| Compound | Symmetry | Functional | Result | experimental value |
|---|---|---|---|---|
| monoclinic F7 I1 Rb2 | C2/c, no. 15 | r2SCAN meta-GGA | c-axis electron effective mass 2.5 m0; electron effective mass along b 19 m0 | - |
| GdDyCu2O2Se2 | P4mm | r2SCAN meta-GGA | effective mass of electrons in the (001) plane 0.25 m0; c-axis electron effective mass 0.42 m0 | - |
| trigonal F6 Sr1 V2 | P-31m, no. 162 | r²SCAN+U | effective mass of electrons in the (001) plane 0.56 m0; c-axis electron effective mass 0.57 m0 | - |
| triclinic C₃₂H₂₆CuN₈O₁₀ | P-1, no. 2 | r²SCAN+rVV10 | me* at 2° from b 45 m0 | - |
| LaAuS2 | Pc | r²SCAN+rVV10 | electron effective mass along [10−1] 0.44 m0; electron effective mass along b 0.54 m0; effective electron mass at 20° to the a* axis 0.92 m0 | - |
| monoclinic Cl5 Li2 Mn1 | Cm, no. 8 | r²SCAN+U | electron effective mass along b 0.71 m0; effective mass mn* for electrons 2° away from the a axis 2.2 m0 | - |
| trigonal Cs1 I6 La1 Sn1 | P312, no. 149 | r²SCAN+rVV10 | effective mass of electrons in the (001) plane 8.4 m0; c-axis electron effective mass 17 m0 | - |
| tetragonal Cl2 In2 O5 Ra3 | I4/mmm, no. 139 | r2SCAN meta-GGA | effective mass of electrons in the (001) plane 0.23 m0; c-axis electron effective mass 0.55 m0 | - |
| alpha-BaCaAlF₇ | - | r2SCAN meta-GGA | electron mass 5° off the c-axis 0.58 m0; effective electron mass m*e (⊥ to that direction) 0.53 m0 | - |
| monoclinic La1 O6 Ta1 Ti1 | C2, no. 5 | r2SCAN meta-GGA | c-axis electron effective mass 4.4 m0; conduction-band effective mass along the bc-plane normal 9.2 m0; electron effective mass along b 19 m0 | - |
| monoclinic Cl6 Co1 Cs1 Rh1 | C2, no. 5 | r²SCAN+U+rVV10 | effective mass mn* for electrons 2° away from the a axis 8.2 m0; electron effective mass along b 11 m0; effective electron mass at 2° to the ab-plane normal 14 m0 | - |
| monoclinic Fe4 O12 P3 | Cc, no. 9 | r²SCAN+U | c-axis electron effective mass 28 m0 | - |
| Si | C2/m | r2SCAN meta-GGA | electron effective mass along b 0.14 m0; effective mass mn* for electrons 2° away from the a axis 0.54 m0; effective electron mass at 2° to the ab-plane normal 2.3 m0 | Si (phase not stated): electron mass 0.19 m_e (lowest value of the anisotropic mass) |
| monoclinic Bi1 Fe1 O6 Sr2 | P2₁/c, no. 14 | r²SCAN+U | effective electron mass at 8° to the ab-plane normal 0.59 m0; effective mass mn* for electrons 8° away from the a axis 0.66 m0; electron effective mass along b 0.71 m0 | - |
| trigonal Br8 Cd2 Cs3 K1 | P-3m1, no. 164 | r²SCAN+rVV10 | effective mass of electrons in the (001) plane 0.41 m0; c-axis electron effective mass 0.43 m0 | - |
| monoclinic Br5 Hg1 K1 Mn1 | C2/c, no. 15 | r²SCAN+U+rVV10 | effective electron mass at 11° to the [10−1] direction 0.46 m0; electron effective mass along b 0.69 m0; effective electron mass at 13° to the [101] direction 0.74 m0 | - |